Relaxed structures from a DFT study of these cases:
- a Si vacancy with added 2 H near the interface of nitrided SiO2 on 4H-SiC(11-20)
- a Si vacancy near the interface of nitrided SiO2 on 4H-SiC(11-20)

They can include metastable forms and reference structures, such as a clean host or a free molecule. Learned potentials proposed many of the starting structures, and made any amorphous part.

A periodic cell (C68H6N12O60Si106, charge +1, net moment 1 μB), relaxed in r2SCAN:
252
Lattice="10.6618 0 0 0 10.0772 0 0.2082 1.0451 27.3764" pbc="T T T"
Si 2.63 0.18 0.597
C 2.721 2.141 0.563
Si 0.945 2.892 0.634
Si 8.011 0.411 0.727
Si 9.946 5.397 0.68
Si 6.193 7.827 0.71
C 6.298 9.7 0.703
Si 6.265 2.865 0.782
Si 4.584 5.298 0.776
Si 0.929 7.852 0.773
N 7.85 2.161 0.912
N 6.208 4.617 0.9
N 0.871 4.654 0.854
N 4.619 7.049 0.909
N 10.004 7.147 0.903
N 1 9.616 0.853
C 0.038 2.139 2.135
C 8.93 4.679 2.126
C 3.613 9.671 2.131
Si 0.07 0.251 2.17
Si 5.37 0.275 2.198
C 5.344 2.158 2.247
Si 3.579 2.756 2.2
Si 8.909 2.789 2.175
C 3.578 4.653 2.221
Si 1.815 5.284 2.201
Si 7.16 5.296 2.197
C 1.868 7.165 2.224
C 7.199 7.183 2.156
Si 3.64 7.765 2.207
Si 8.973 7.811 2.181
C 8.957 9.712 2.161
Si 2.714 0.231 3.708
Si 8.064 0.26 3.734
C 2.69 2.13 3.729
Si 0.915 2.764 3.72
Si 9.817 5.295 3.725
Si 6.292 7.811 3.73
C 0.933 9.698 3.744
C 6.281 9.703 3.731
C 8.06 2.163 3.754
Si 6.267 2.779 3.762
C 0.93 4.656 3.75
C 6.28 4.673 3.762
Si 4.489 5.286 3.759
C 4.511 7.187 3.768
C 9.824 7.196 3.754
Si 0.951 7.806 3.753
Si 0.055 0.252 5.281
Si 5.388 0.252 5.269
C 0.046 2.146 5.279
C 5.377 2.147 5.292
Si 3.596 2.764 5.272
Si 8.935 2.774 5.288
C 3.599 4.653 5.292
C 8.934 4.663 5.279
Si 1.822 5.285 5.282
Si 7.16 5.295 5.289
C 1.835 7.183 5.291
C 7.169 7.189 5.279
Si 3.613 7.809 5.286
Si 8.943 7.812 5.285
C 3.608 9.698 5.267
C 8.94 9.701 5.285
C 2.712 2.146 6.823
C 8.044 2.149 6.835
Si 0.937 2.77 6.813
Si 6.267 2.774 6.821
C 0.937 4.658 6.827
C 6.271 4.662 6.832
Si 4.493 5.289 6.822
Si 9.826 5.292 6.816
C 4.497 7.186 6.828
C 9.829 7.186 6.829
Si 0.944 7.809 6.818
Si 6.272 7.812 6.807
C 0.941 9.698 6.832
C 6.272 9.699 6.815
Si 2.717 10.33 6.81
Si 8.049 10.332 6.818
C 7.163 7.188 8.348
Si 5.382 10.333 8.342
C 5.378 2.147 8.36
C 10.71 2.146 8.363
Si 3.602 2.773 8.359
Si 8.934 2.77 8.366
C 3.605 4.661 8.365
C 8.935 4.659 8.367
Si 1.828 5.29 8.354
Si 7.16 5.294 8.362
C 1.835 7.185 8.355
Si 3.609 7.812 8.355
Si 8.938 7.807 8.357
C 3.604 9.701 8.362
C 8.939 9.697 8.372
Si 10.714 10.331 8.368
C 2.71 2.149 9.914
C 8.043 2.144 9.922
Si 0.934 2.769 9.895
Si 6.263 2.776 9.886
C 0.939 4.656 9.9
C 6.272 4.656 9.904
Si 4.5 5.291 9.893
Si 9.824 5.284 9.9
C 4.504 7.19 9.9
C 9.84 7.182 9.896
Si 0.953 7.809 9.882
Si 6.269 7.82 9.886
C 0.942 9.697 9.927
C 6.272 9.704 9.887
Si 2.715 10.335 9.898
Si 8.049 10.33 9.899
C 7.267 7.119 11.281
C 10.713 2.14 11.448
C 5.375 2.181 11.427
Si 3.589 2.784 11.449
C 3.621 4.668 11.434
Si 1.84 5.283 11.42
Si 7.153 5.277 11.445
C 1.843 7.192 11.407
Si 3.63 7.826 11.426
Si 8.977 7.807 11.441
Si 5.368 10.351 11.388
Si 8.931 2.758 11.457
C 8.935 4.642 11.46
C 3.595 9.717 11.454
C 8.956 9.694 11.467
Si 10.731 10.328 11.473
C 6.261 9.935 12.942
Si 8.045 10.326 12.948
C 2.679 2.162 13.047
Si 0.914 2.745 12.999
Si 6.242 2.786 12.991
C 0.948 4.645 12.98
C 6.279 4.683 13.034
Si 4.488 5.295 12.992
Si 9.857 5.275 12.965
C 4.383 7.152 13
C 9.912 7.18 12.967
Si 1.025 7.793 12.971
Si 2.723 10.359 13.01
C 8.03 2.143 13.053
C 0.955 9.682 13.094
H 6.667 7.569 14.048
N 2.041 7.12 14.25
N 10.606 2.016 14.331
N 5.23 2.194 14.303
N 3.511 4.638 14.32
Si 1.914 5.374 14.415
N 8.992 9.578 14.434
Si 5.34 10.518 14.415
Si 9.02 2.768 14.546
Si 3.64 2.899 14.493
Si 7.252 5.321 14.519
N 7.424 7.058 14.49
Si 9.005 7.708 14.469
Si 3.617 7.865 14.514
C 3.656 9.726 14.511
C 9.03 4.656 14.57
Si 10.71 10.375 14.587
H 8.446 9.854 15.262
H 3.137 10.083 15.411
O 6.387 10.113 15.59
O 0.975 5.118 15.74
H 8.454 2.225 15.806
O 6.463 4.808 15.833
O 9.785 7.088 15.764
Si 10.042 5.458 15.95
O 4.219 7.336 15.917
O 3.121 2.535 16.009
O 0.446 9.91 16.104
O 4.153 4.68 17.146
Si 6.407 10.023 17.191
Si 5.744 5.013 17.252
Si 3.322 3.325 17.436
O 9.567 5.016 17.424
Si 4.671 7.577 17.451
O 5.177 9.101 17.645
O 7.828 9.382 17.562
O 5.878 6.542 17.744
O 6.399 1.423 17.776
Si 0.564 9.974 17.756
O 0.413 1.446 18.138
O 1.891 3.59 18.105
O 6.391 3.989 18.309
O 1.991 9.421 18.261
O 4.204 2.488 18.516
O 3.457 7.322 18.477
O 10.102 9.141 18.58
Si 5.808 2.551 18.752
Si 0.954 2.661 19.048
Si 9.881 5.007 19.017
Si 8.546 9.281 19.017
O 0.437 6.037 19.32
Si 2.771 8.497 19.357
O 10.322 3.522 19.479
O 7.889 8.008 19.756
O 8.613 5.485 19.907
O 8.264 10.58 19.946
O 3.966 9.306 20.072
O 1.834 2.138 20.286
O 6.281 2.287 20.25
O 1.788 7.908 20.497
Si 0.659 6.789 20.747
Si 8.425 6.864 20.764
Si 7.21 1.183 20.99
O 9.893 7.413 21.213
Si 4.573 9.764 21.498
O 6.164 10.114 21.481
Si 2.366 1.822 21.768
O 3.764 1.032 21.85
O 1.034 5.715 21.9
O 7.453 6.635 22.022
O 8.067 1.958 22.124
O 1.187 0.96 22.478
O 4.295 8.569 22.546
O 2.655 3.163 22.63
O 9.692 4.113 22.642
O 7.013 4.221 22.923
Si 8.334 3.279 23.04
Si 0.185 5.155 23.169
Si 6.84 5.796 23.288
O 5.304 6.299 23.558
Si 4.938 7.873 23.854
O 10.181 6.37 23.97
O 6.389 8.53 24.06
Si 1.025 10.84 24.077
Si 2.321 3.392 24.199
O 1.212 4.547 24.247
O 10.135 10.723 24.437
O 1.912 9.584 24.53
O 8.587 2.793 24.57
O 7.695 5.984 24.66
O 1.651 2.059 24.823
O 8.886 8.264 25.045
O 7.559 10.529 25.011
O 3.608 3.747 25.089
Si 9.098 6.665 25.113
O 4.009 8.216 25.147
Si 8.895 1.337 25.194
Si 7.431 8.94 25.198
Si 2.852 9.171 25.777
Si 4.045 4.001 26.619
O 9.534 6.13 26.579
O 6.908 8.406 26.626
O 3.393 10.493 26.619
O 9.168 1.323 26.782
O 5.597 3.483 26.832
H 0.406 3.623 26.779
O 4.11 5.63 26.845
O 1.886 8.371 26.802
H 5.968 11.093 27.188

A periodic cell (C68H6N12O60Si106, charge +1, net moment 1 μB), relaxed in r2SCAN:
252
Lattice="10.6618 0 0 0 10.0772 0 0.2082 1.0451 27.3764" pbc="T T T"
Si 2.626 0.176 0.594
C 2.716 2.137 0.56
Si 0.941 2.889 0.632
Si 8.006 0.406 0.727
Si 9.942 5.394 0.68
Si 6.188 7.824 0.706
C 6.293 9.697 0.698
Si 6.263 2.862 0.781
Si 4.58 5.294 0.774
Si 0.923 7.849 0.769
N 0.995 9.612 0.848
N 7.847 2.157 0.907
N 6.204 4.614 0.896
N 0.867 4.651 0.85
N 4.614 7.046 0.902
N 9.998 7.144 0.898
C 0.033 2.136 2.13
C 8.925 4.676 2.123
C 3.608 9.668 2.126
Si 0.065 0.248 2.167
Si 5.366 0.272 2.195
C 5.339 2.155 2.244
Si 3.574 2.753 2.199
Si 8.904 2.786 2.173
C 3.573 4.65 2.217
Si 1.81 5.282 2.199
Si 7.156 5.294 2.194
C 1.863 7.162 2.218
C 7.194 7.181 2.15
Si 3.635 7.762 2.202
Si 8.968 7.808 2.178
C 8.952 9.709 2.158
Si 2.708 0.228 3.706
Si 8.059 0.258 3.732
C 2.684 2.127 3.725
Si 0.909 2.762 3.717
C 0.924 4.654 3.746
Si 9.811 5.293 3.723
C 9.819 7.193 3.749
Si 0.945 7.803 3.749
Si 6.286 7.808 3.727
C 0.928 9.696 3.739
C 6.275 9.7 3.727
C 8.054 2.16 3.75
Si 6.262 2.777 3.759
C 6.275 4.67 3.758
Si 4.484 5.284 3.756
C 4.506 7.185 3.762
Si 0.049 0.25 5.278
Si 5.383 0.251 5.266
C 0.04 2.144 5.275
C 5.371 2.145 5.288
Si 3.59 2.762 5.269
Si 8.929 2.772 5.285
C 3.593 4.651 5.288
C 8.928 4.662 5.274
Si 1.815 5.283 5.279
Si 7.153 5.294 5.286
C 1.828 7.181 5.286
C 7.163 7.188 5.274
Si 3.607 7.807 5.281
Si 8.937 7.81 5.282
C 3.603 9.696 5.264
C 8.934 9.699 5.28
C 2.706 2.144 6.821
C 8.038 2.148 6.831
Si 0.93 2.769 6.811
Si 6.261 2.773 6.818
C 0.93 4.656 6.822
C 6.264 4.662 6.827
Si 4.486 5.288 6.818
Si 9.818 5.292 6.813
C 4.49 7.184 6.822
C 9.822 7.186 6.824
Si 0.936 7.808 6.814
Si 6.265 7.811 6.803
C 0.935 9.697 6.828
C 6.266 9.699 6.811
Si 2.71 10.329 6.808
Si 8.043 10.331 6.816
Si 1.819 5.289 8.349
C 1.826 7.185 8.35
C 7.154 7.189 8.343
Si 3.601 7.81 8.348
Si 5.377 10.333 8.338
C 5.372 2.148 8.356
C 10.704 2.145 8.359
Si 3.596 2.771 8.357
Si 8.927 2.771 8.364
C 3.596 4.659 8.361
C 8.927 4.659 8.361
Si 7.152 5.295 8.359
Si 8.93 7.807 8.354
C 3.599 9.7 8.359
C 8.933 9.697 8.367
Si 10.708 10.33 8.364
C 2.703 2.146 9.913
C 8.037 2.145 9.918
Si 0.926 2.768 9.893
Si 6.258 2.779 9.884
C 0.928 4.655 9.892
C 6.264 4.659 9.9
Si 4.492 5.288 9.888
Si 9.812 5.287 9.896
C 4.494 7.188 9.888
C 9.828 7.184 9.891
Si 0.939 7.807 9.877
Si 6.26 7.822 9.881
C 0.938 9.696 9.923
C 6.266 9.705 9.88
Si 2.709 10.332 9.898
Si 8.046 10.33 9.898
C 7.252 7.13 11.278
C 10.708 2.14 11.445
C 5.37 2.181 11.423
Si 3.587 2.778 11.447
C 3.607 4.658 11.431
Si 1.828 5.282 11.409
Si 7.14 5.286 11.449
C 1.829 7.191 11.403
Si 3.615 7.82 11.407
Si 8.963 7.808 11.444
Si 5.371 10.353 11.384
Si 8.922 2.763 11.457
C 8.923 4.646 11.452
C 3.594 9.714 11.459
C 8.954 9.697 11.462
Si 10.726 10.328 11.468
C 6.274 9.948 12.929
Si 0.901 2.737 13.001
Si 6.245 2.797 12.986
C 0.934 4.638 12.961
C 6.269 4.685 13.029
Si 4.491 5.289 12.969
Si 9.835 5.283 12.961
C 4.375 7.125 12.964
C 9.888 7.183 12.962
Si 0.986 7.794 12.962
Si 2.723 10.35 13.018
Si 8.052 10.327 12.952
C 8.03 2.15 13.051
C 2.677 2.16 13.063
C 0.955 9.683 13.095
N 2.011 7.122 14.248
N 10.601 2.015 14.331
N 5.22 2.197 14.295
N 3.505 4.672 14.351
Si 1.868 5.368 14.384
Si 3.583 7.851 14.41
N 8.993 9.594 14.424
Si 5.369 10.523 14.403
Si 9.014 2.786 14.541
Si 3.642 2.906 14.498
Si 7.252 5.433 14.494
N 7.367 7.1 14.489
Si 8.91 7.679 14.47
C 3.687 9.688 14.543
C 9.027 4.66 14.559
Si 10.686 10.369 14.58
H 8.437 9.875 15.242
H 3.153 10.042 15.435
O 6.429 10.215 15.593
O 0.969 5.117 15.733
O 9.829 7.12 15.738
H 8.452 2.238 15.803
O 6.466 4.803 15.802
H 3.99 6.089 15.81
Si 10.027 5.492 15.922
O 4.135 7.077 15.904
O 3.144 2.548 16.029
O 0.453 9.915 16.101
O 4.2 4.689 17.144
Si 5.828 4.941 17.245
Si 6.383 9.974 17.165
Si 3.321 3.345 17.447
O 9.555 5.053 17.407
O 5.114 9.005 17.435
Si 4.687 7.477 17.502
O 7.777 9.324 17.588
Si 0.564 9.975 17.742
O 5.905 6.477 17.774
O 6.274 1.288 17.906
O 0.461 1.451 18.129
O 1.891 3.632 18.104
O 6.446 3.891 18.278
O 1.982 9.382 18.257
O 3.439 7.266 18.473
O 4.18 2.547 18.57
O 10.084 9.174 18.576
Si 5.781 2.513 18.804
Si 0.951 2.686 19.035
Si 9.873 5.026 18.992
Si 8.531 9.29 19.028
O 0.439 6.043 19.317
O 10.305 3.533 19.443
Si 2.766 8.47 19.352
O 7.888 8.027 19.796
O 8.611 5.503 19.896
O 8.251 10.603 19.939
O 4.016 9.241 20.022
O 1.815 2.179 20.289
O 6.267 2.311 20.306
O 1.804 7.891 20.507
Si 0.661 6.777 20.752
Si 8.432 6.866 20.779
Si 7.206 1.185 21.006
O 9.903 7.411 21.223
Si 4.575 9.735 21.469
O 6.161 10.102 21.469
O 3.739 0.994 21.772
Si 2.359 1.818 21.756
O 1.033 5.696 21.896
O 7.46 6.623 22.031
O 8.068 1.94 22.144
O 1.182 0.96 22.471
O 4.293 8.552 22.527
O 2.69 3.135 22.636
O 9.69 4.099 22.64
O 7.011 4.21 22.926
Si 8.334 3.27 23.051
Si 0.184 5.139 23.169
Si 6.839 5.785 23.295
O 5.302 6.291 23.553
Si 4.934 7.866 23.847
O 10.178 6.353 23.97
O 6.383 8.528 24.051
Si 1.022 10.835 24.072
Si 2.332 3.377 24.198
O 1.22 4.531 24.234
O 10.133 10.72 24.432
O 1.911 9.577 24.518
O 8.589 2.792 24.581
O 7.691 5.973 24.665
O 1.652 2.05 24.82
O 8.879 8.255 25.031
O 7.559 10.523 25
O 3.614 3.739 25.089
Si 9.095 6.657 25.113
O 4.001 8.213 25.133
Si 8.894 1.33 25.197
Si 7.426 8.935 25.191
Si 2.846 9.168 25.772
Si 4.044 3.997 26.621
O 9.532 6.127 26.578
O 6.904 8.404 26.618
O 3.386 10.489 26.612
O 9.164 1.31 26.782
O 5.595 3.479 26.83
H 0.404 3.622 26.775
O 4.108 5.626 26.841
O 1.877 8.368 26.794
H 5.963 11.091 27.184

A periodic cell (C68H6N12O60Si106, net moment 2 μB), relaxed in r2SCAN:
252
Lattice="10.6618 0 0 0 10.0772 0 0.2082 1.0451 27.3764" pbc="T T T"
Si 2.634 0.175 0.6
C 2.722 2.137 0.562
Si 0.947 2.887 0.637
Si 8.014 0.407 0.729
Si 9.949 5.392 0.682
Si 6.195 7.822 0.712
C 6.301 9.696 0.701
Si 6.267 2.86 0.783
Si 4.586 5.293 0.778
Si 0.932 7.847 0.774
N 7.852 2.157 0.909
N 0.874 4.65 0.852
N 6.211 4.613 0.897
N 4.621 7.045 0.905
N 10.006 7.143 0.899
N 1.003 9.611 0.85
C 0.04 2.134 2.133
C 8.932 4.674 2.124
C 3.616 9.666 2.129
Si 0.073 0.245 2.172
Si 5.374 0.27 2.201
C 5.346 2.154 2.245
Si 3.581 2.751 2.203
Si 8.91 2.784 2.177
C 3.581 4.649 2.219
Si 1.817 5.28 2.204
Si 7.162 5.291 2.199
C 1.872 7.16 2.221
C 7.202 7.178 2.152
Si 3.643 7.76 2.209
Si 8.977 7.806 2.182
C 8.96 9.707 2.158
Si 2.717 0.226 3.712
Si 8.067 0.255 3.737
C 2.692 2.125 3.727
Si 0.917 2.759 3.723
C 0.933 4.652 3.748
Si 9.819 5.29 3.728
Si 6.296 7.806 3.733
C 0.936 9.694 3.741
C 6.284 9.698 3.728
C 8.062 2.158 3.751
Si 6.269 2.775 3.764
C 6.283 4.668 3.76
Si 4.492 5.282 3.763
C 4.515 7.183 3.765
C 9.828 7.191 3.75
Si 0.955 7.801 3.756
Si 0.058 0.247 5.285
Si 5.392 0.247 5.273
C 0.048 2.141 5.276
C 5.38 2.143 5.288
Si 3.598 2.759 5.276
Si 8.937 2.769 5.291
C 3.602 4.649 5.29
C 8.937 4.659 5.276
Si 1.825 5.281 5.286
Si 7.162 5.291 5.293
C 1.838 7.178 5.288
C 7.173 7.185 5.274
Si 3.617 7.804 5.291
Si 8.947 7.807 5.288
C 3.612 9.693 5.264
C 8.943 9.696 5.28
C 2.715 2.141 6.82
C 8.047 2.145 6.83
Si 0.939 2.765 6.817
Si 6.269 2.769 6.825
C 0.94 4.653 6.824
C 6.274 4.658 6.829
Si 4.496 5.285 6.827
Si 9.828 5.288 6.82
C 4.502 7.181 6.826
C 9.833 7.182 6.824
Si 0.948 7.804 6.823
Si 6.277 7.808 6.811
C 0.945 9.693 6.828
C 6.274 9.696 6.811
Si 2.721 10.324 6.816
Si 8.051 10.327 6.822
C 7.165 7.186 8.341
C 5.38 2.143 8.353
C 10.712 2.141 8.359
Si 3.606 2.767 8.363
Si 8.935 2.766 8.37
C 3.608 4.656 8.362
C 8.937 4.655 8.363
Si 1.832 5.285 8.359
Si 7.161 5.293 8.368
C 1.841 7.181 8.352
Si 3.616 7.806 8.364
Si 8.94 7.802 8.36
C 3.608 9.696 8.358
C 8.943 9.693 8.364
Si 5.387 10.327 8.351
Si 10.717 10.325 8.372
C 2.711 2.142 9.907
C 8.045 2.14 9.915
Si 0.938 2.762 9.898
Si 6.261 2.77 9.893
C 0.94 4.65 9.896
C 6.274 4.652 9.901
Si 4.503 5.288 9.9
Si 9.825 5.283 9.902
C 4.508 7.185 9.9
C 9.848 7.179 9.888
Si 0.956 7.803 9.886
Si 6.278 7.817 9.897
C 0.945 9.692 9.922
C 6.275 9.699 9.881
Si 2.723 10.326 9.907
Si 8.049 10.323 9.9
C 7.274 7.118 11.278
C 10.716 2.134 11.442
C 5.374 2.164 11.413
Si 3.6 2.773 11.446
C 3.62 4.656 11.431
Si 1.844 5.279 11.422
Si 7.152 5.283 11.449
C 1.843 7.185 11.405
Si 3.638 7.815 11.443
Si 8.969 7.805 11.431
C 3.6 9.707 11.45
Si 5.399 10.321 11.428
Si 8.931 2.752 11.46
C 8.934 4.638 11.453
C 8.955 9.692 11.455
Si 10.725 10.32 11.472
C 6.269 9.801 12.93
Si 7.986 10.305 12.927
C 2.679 2.149 13.039
C 8.039 2.133 13.041
Si 0.917 2.735 12.995
Si 6.243 2.761 12.982
C 0.945 4.635 12.976
C 6.275 4.667 13.029
Si 4.486 5.292 12.994
Si 9.854 5.27 12.958
C 4.377 7.13 13.002
C 9.905 7.173 12.958
Si 1.018 7.78 12.973
Si 2.725 10.343 13.005
C 0.951 9.673 13.086
H 6.7 7.566 13.962
N 10.608 2.008 14.325
N 5.231 2.161 14.286
N 3.506 4.619 14.319
N 2.008 7.112 14.267
Si 5.369 10.457 14.348
Si 1.909 5.365 14.413
N 8.992 9.568 14.425
Si 9.016 2.757 14.524
Si 3.653 2.875 14.48
Si 7.246 5.317 14.505
N 7.411 7.051 14.484
Si 8.991 7.702 14.457
Si 3.603 7.845 14.491
C 3.658 9.706 14.498
C 9.025 4.646 14.562
Si 10.693 10.363 14.57
H 8.436 9.846 15.245
H 3.151 10.078 15.398
O 6.385 10.123 15.584
O 0.966 5.095 15.739
H 8.455 2.218 15.79
O 6.468 4.798 15.831
O 9.772 7.077 15.757
Si 10.034 5.449 15.931
O 4.191 7.322 15.914
O 3.127 2.519 16.004
O 0.435 9.909 16.1
O 4.15 4.673 17.147
Si 5.741 5.01 17.239
Si 6.393 10.021 17.171
Si 3.323 3.314 17.42
O 9.565 5.013 17.418
Si 4.662 7.572 17.431
O 5.167 9.096 17.639
O 7.811 9.375 17.563
O 5.868 6.538 17.739
Si 0.553 9.969 17.74
O 6.397 1.409 17.794
O 0.403 1.437 18.148
O 1.893 3.579 18.099
O 6.386 3.989 18.308
O 1.977 9.417 18.262
O 4.199 2.485 18.517
O 3.458 7.32 18.481
O 10.093 9.137 18.577
Si 5.803 2.551 18.745
Si 0.954 2.657 19.038
Si 9.883 5.005 19.002
Si 8.536 9.28 19.007
O 0.438 6.035 19.316
Si 2.767 8.495 19.346
O 10.328 3.525 19.48
O 7.888 8.01 19.763
O 8.619 5.483 19.905
O 8.261 10.578 19.947
O 3.954 9.314 20.07
O 1.831 2.14 20.287
O 6.276 2.295 20.251
O 1.791 7.905 20.497
Si 0.66 6.787 20.739
Si 8.429 6.861 20.758
Si 7.205 1.186 20.979
O 9.896 7.407 21.215
Si 4.568 9.766 21.491
O 6.158 10.118 21.479
Si 2.364 1.823 21.764
O 3.76 1.03 21.86
O 1.035 5.713 21.897
O 7.46 6.63 22.021
O 8.062 1.955 22.121
O 1.184 0.963 22.479
O 4.298 8.567 22.54
O 2.654 3.162 22.631
O 9.691 4.11 22.642
O 7.012 4.219 22.926
Si 8.333 3.275 23.035
Si 0.185 5.154 23.164
Si 6.844 5.795 23.285
O 5.307 6.298 23.555
Si 4.94 7.873 23.848
O 10.181 6.367 23.969
O 6.391 8.528 24.058
Si 1.026 10.84 24.076
Si 2.32 3.391 24.199
O 1.21 4.546 24.244
O 10.136 10.719 24.438
O 1.915 9.584 24.528
O 8.587 2.789 24.566
O 7.696 5.982 24.659
O 1.649 2.059 24.823
O 8.886 8.261 25.043
O 7.56 10.525 25.007
O 3.607 3.746 25.089
Si 9.1 6.662 25.113
O 4.009 8.216 25.14
Si 8.895 1.334 25.194
Si 7.431 8.936 25.197
Si 2.854 9.17 25.777
Si 4.045 3.998 26.622
O 9.538 6.128 26.577
O 6.908 8.403 26.623
O 3.395 10.492 26.616
O 9.168 1.319 26.78
O 5.598 3.48 26.83
H 0.411 3.622 26.779
O 4.113 5.627 26.843
O 1.887 8.369 26.798
H 5.97 11.088 27.187
